Simulation summary

Q: What does SevenNet-0 (machine-learned potential) give for RbSeO2F [#11]?
A: The minimum optical phonon frequency ω_min at the Γ point (imaginary modes negative) is 33.47 1/cm.

Q: What does PBEsol give for CaAuZn2Ge [#107]?
A: The minimum optical phonon frequency ω_min at the Γ point (imaginary modes negative) is 64.76 1/cm.

Q: What does MACE-MPA-0 (machine-learned potential) give for MnCo2PdNi4 [Pmmm]?
A: The minimum optical phonon frequency ω_min at the Γ point (imaginary modes negative) is 122.2 1/cm.

Task: estimate the PET-OMAD-S (machine-learned potential) result for InSc2CSn [#123].
Answer: minimum optical phonon frequency ω_min at the Γ point (imaginary modes negative) 88.37 1/cm

Task: estimate the r²SCAN result for ordered Ge0.75Si0.25 [#11] (under biaxial strain of +1% in the (001) plane).
Answer: minimum optical phonon frequency ω_min at the Γ point (imaginary modes negative) 66.69 1/cm

Q: What does r²SCAN give for Co7SnAl4 [P-3m1] (remark: doubtful)?
A: The minimum optical phonon frequency ω_min at the Γ point (imaginary modes negative) is 76.16 1/cm.

Task: estimate the PET-OMat-S (machine-learned potential) result for Ni4AgAl3 [#123].
Answer: minimum optical phonon frequency ω_min at the Γ point (imaginary modes negative) 118.4 1/cm

Task: estimate the PET-OMAD-S (machine-learned potential) result for NbMoAlC [#164].
Answer: minimum optical phonon frequency ω_min at the Γ point (imaginary modes negative) 79.23 1/cm

Task: estimate the MACE-MPA-0 (machine-learned potential) result for Ga2Al2B3As7 [#160].
Answer: minimum optical phonon frequency ω_min at the Γ point (imaginary modes negative) 34.38 1/cm

Task: estimate the EAM (force field) result for Ta2MoCo8Ni [#156].
Answer: minimum optical phonon frequency ω_min at the Γ point (imaginary modes negative) 16.85 1/cm

Q: What does MACE-MPA-0 (machine-learned potential) give for NaAlSe2 [#122]?
A: The minimum optical phonon frequency ω_min at the Γ point (imaginary modes negative) is 58.48 1/cm.

Task: estimate the HSE06 result for TiTaGe2Si2 [#22].
Answer: minimum optical phonon frequency ω_min at the Γ point (imaginary modes negative) 115.1 1/cm

Q: What does BEEF-vdW give for ZrMnCoSn [#216]?
A: The minimum optical phonon frequency ω_min at the Γ point (imaginary modes negative) is 189.7 1/cm.

Task: estimate the MACE-MPA-0+D3(BJ) (machine-learned potential) result for SrCu2GeSe4 [P3221].
Answer: minimum optical phonon frequency ω_min at the Γ point (imaginary modes negative) 28.88 1/cm

Q: What does r²SCAN give for yttrium heptatantalate [#188] (under biaxial strain of +1.5% in the (0001) plane)?
A: The minimum optical phonon frequency ω_min at the Γ point (imaginary modes negative) is 39.85 1/cm, the average high-frequency dielectric constant is 5.072, the directionally averaged long-wavelength refractive index is 2.252 and the birefringence (ne − no) is 0.035.

Task: estimate the optPBE-vdW result for CaAl2Sb [P4/mmm].
Answer: minimum optical phonon frequency ω_min at the Γ point (imaginary modes negative) -52.90 1/cm